When a neutral Zn-on-Y antisite in Y2AuZn7 (P-4m2) (30-atom cell) is calculated with r²SCAN+SOC, the average DOS within approximately ±0.4 eV of the Fermi level is 0.460 states/eV per atom.
When Fe4Co3Ni3 (Pm) is calculated with r²SCAN+rVV10, the average DOS within approximately ±0.4 eV of the Fermi level is 0.807 states/eV per atom, the spin polarization near the Fermi level is -67.89 % and the maximum atom-resolved spin moment is 2.958 μB.
We ran hybrid DFT (HSE06) on Pd replacing Ag (Pd_Ag) (next to 8 Ca) in Ca6IrAg5 (C2/m) (1 in 15) and found that its average DOS within approximately ±0.4 eV of the Fermi level is 0.424 states/eV per atom.
We ran hybrid DFT (HSE06) on NbCr7 (C2/m) and found that its average DOS within approximately ±0.4 eV of the Fermi level is 0.416 states/eV per atom.
When Sc replacing Zr (Sc_Zr) in ZrNi2Si2 (I4/mmm) (1 in 5) is calculated with DFT (PBEsol), the average DOS within approximately ±0.4 eV of the Fermi level is 0.614 states/eV per atom.
When La2Cu4AlSn3 (P-4m2) is calculated with DFT (r2SCAN), the average DOS within approximately ±0.4 eV of the Fermi level is 0.374 states/eV per atom.
We ran DFT (PBEsol) on CaAu5Ga (I-4m2) and found that its average DOS within approximately ±0.4 eV of the Fermi level is 0.358 states/eV per atom.
When a neutral Ir-on-Y antisite (next to 2 Fe, 10 Ga, 3 Ir and 2 Y) in Y2FeIrGa4 (Amm2) (32-atom cell) is calculated with r²SCAN+rVV10 (remark: not the ground state), the average DOS within approximately ±0.4 eV of the Fermi level is 0.483 states/eV per atom, the spin polarization near the Fermi level is -16.10 %, the net spin magnetic moment per cell is 9.568 μB and the maximum atom-resolved spin moment is 2.661 μB.